First-principles data

- Co1 O1 Pd1 S1 (R3m, No. 160): DFT-PBEsol mean atomic volume 12.5 Å^3/atom